## hafnium oxide (HfO2) (Pca2_1, orthorhombic), Ta–Sc defect pair (Ta_Hf–Sc_Hf), spin-1/2 center with charge +1 and roughly C1 symmetry
hybrid DFT (HSE06) results
remark: the electron may be partly the host's own
net spin on all the Hf atoms: -0.03 electrons
net spin on all the O atoms: 1.04 electrons
net spin on all the Sc atoms: -0.01 electrons
net spin on all the Ta atoms: 0.00 electrons

## HfZrO4 (Pc), W on Hf's site next to a vacancy of O, polar orthorhombic phase, Hf and Zr in alternate (001) planes, charge +1, spin 1/2, on the O site with 2 Hf and 2 Zr at a mean 2.19 Å, about C1 symmetry
hybrid DFT (HSE06) results
net spin on all the Hf atoms: 0.00 electrons
net spin on all the O atoms: 0.18 electrons
net spin on all the W atoms: 0.84 electrons
net spin on all the Zr atoms: -0.02 electrons